Crystal & Symmetry & Case & Method & Remark & Result \\
\hline
GeO2 & C2/m, #12 & (0 0 1) face, 10.5 Å thin film & HISS & - & CBM depth below vacuum 4.7 eV \\
CoFeSb4 & P2/m, #10 & neutral iron-on-antimony antisite (next to 2 Co and 1 Fe), 24-atom supercell & PBEsol & - & mean outward relaxation of the nearest neighbours around the defect -0.095 Å; maximum change in position of a host atom 0.206 Å \\
CrB-type TaB & - & substitutional niobium on the tantalum site, 25% Nb-doped & OFR2 & - & D(E) averaged from about 0.4 eV below to about 0.4 eV above EF 0.222 states/eV per atom \\
MoSeTe & P63mc, #186 & - & HSE06@PBE & - & computed lowest direct bandgap 1.661 eV \\
MoYB4 & Pbam, #55 & substitutional zinc on the boron site (site 3 of 4), site fraction 1/32 & HSE06 & - & computed HOMO-LUMO energy gap ΔEHL 0.000 eV \\
MnSrTeO6 & P312, #149 & neutral oxygen-site vacancy, 27-atom supercell & LDA & - & net spin magnetization integrated over the cell 8.998 μ_B; largest single-site spin moment (m_max) 2.719 μ_B \\
Ba4AgGe & C2/c & neutral Ba vacancy (site 1 of 2), 24-atom cell, from the pure elements & OFR2 & doubtful: it includes the strain energy of another functional's geometry & E_f 0.4 eV \\
InAuCo & P3m1, #156 & - & PBEsol+SOC & - & magnetization M 0.3 Bohr magnetons per atom \\
ordered Ba0.5Ca1.5Ge & Pmc21, #26 & (1 1 0) face, 4.3 Å thin film & HSE06 & - & CBM depth below vacuum 2.0 eV \\
Pt2TaZr3Ge4 & Cm, #8 & - & vdW-DF3-opt2 & - & enthalpy of formation -0.7 eV/atom \\
Ir2ZnSe4 & I41/amd, #141 & substitutional antimony on the selenium site, site fraction 1/16 & r2SCAN & - & lattice parameter a 7.452 Å; lattice constant c 10.57 Å; average nearest-neighbor distance at the 4-coordinate dopant site 2.591 Å; relative change in volume per atom 1.163 % \\
V2Mg3O8 & Cmce, #64 & substitutional tungsten on the magnesium site (site 1 of 2), site fraction 1/6 & HSE06 & - & substitution energy 4.0 eV \\
Al2Ca3O6 & I4/mmm, #139 & (1 0 1) face, 7.2 Å thin film & LDA & - & CBM depth below vacuum 2.5 eV \\
Hf2ZrTaSi2 & Fmm2 & (110) surface, 6.7 Å film & PBEsol & - & D(E) averaged from about 0.2 eV below to about 0.2 eV above EF 0.883 states/eV per atom \\
LaGaSe2 & C2 & neutral Ga vacancy, 32-atom cell, from the pure elements & optPBE-vdW & doubtful: it includes the strain energy of another functional's geometry & E_f 0.7 eV \\
Y8As4P3S & R-3m & Se substituting for P, 1 in 6 & r2SCAN & - & lattice parameter a 8.122 Å; lattice constant c 19.86 Å; average nearest-neighbor distance at the 6-coordinate dopant site 2.925 Å; relative change in volume per atom 0.271 % \\
C11b AlCr2 & - & substitutional hafnium on the aluminum site, site fraction 1/9 & PBEsol+SOC & - & D(E) averaged from about 0.4 eV below to about 0.4 eV above EF 0.782 states/eV per atom \\
BiSb2As5Te6 & Pm, #6 & - & r2SCAN & - & enthalpy of formation 0.0 eV/atom \\
Ti4Zr2HfN7 & R3m, #160 & substitutional lead on the titanium site (site 1 of 4), 25% Pb-doped & r2SCAN & - & average nearest-neighbor distance at the 6-coordinate dopant site 3.030 Å; relative change in volume per atom 15.86 % \\
wurtzite-stannite CdCu2SiS4 & - & substitutional iron on the copper site, site fraction 1/8 & r2SCAN & - & substitution energy 0.8 eV \\
NaSr3Sb2H & Immm & - & SevenNet-0 (machine-learned potential) & - & average volume per atom 30 Å³/atom \\
La3RhPt2Sn3 & P-62m & - & PBEsol & - & incompressibility 107 GPa \\
Cd2MgO3 & Cmc21, #36 & (1 0 0) face, 10.5 Å thin film & HSE06 & - & computed energy gap 2.5 eV \\
L12 PtFe3 & - & substitutional gold on the platinum site, site fraction 1/8 & LDA & - & D(E) averaged from about 0.4 eV below to about 0.4 eV above EF 1.348 states/eV per atom; spin polarisation in the vicinity of the Fermi level -29.02 %; net spin magnetization integrated over the cell 64.39 μ_B; largest single-site spin moment (m_max) 2.622 μ_B \\
Sn3SrCs4Se9 & R3, #146 & neutral cesium-site vacancy (8-fold site), 34-atom cell, chemical potentials of the pure elements & rSCAN & doubtful: it includes the strain energy of another functional's geometry & E_f 3.7 eV \\
Ti4HfN4 & I4/m, #87 & (0 0 1) face, 8.4 Å thin film & r2SCAN+SOC & - & surface energy 1.6 J/m^2 \\
Al2CuNi3Ti2 & P3m1, #156 & substitutional cobalt on the nickel site (next to 3 Al, 1 Cu, 3 Ni and 4 Ti), site fraction 1/12 & r2SCAN & - & substitution energy 0.5 eV \\
CuIrRu & - & (101)-oriented film, around 10 Å in thickness & r2SCAN & - & vacuum work function 4.7 eV \\
Mg3La4Ag & P4/mmm & neutral N interstitial, 32-atom cell & PBEsol & - & maximum change in position of a host atom 0.260 Å \\
RuAl2 & Fddd & Ag substituting for Ru, 1 in 8 & HSE06 & doubtful: it includes the strain energy of another functional's geometry & substitution energy 4.1 eV \\
Y3AlN & Cmcm & (110) surface, 13.6 Å film & HSEsol & - & computed energy gap 0.0 eV \\
AlNbO4 & C2/c & (010) surface, 5.0 Å film & r2SCAN & - & computed energy gap 3.7 eV \\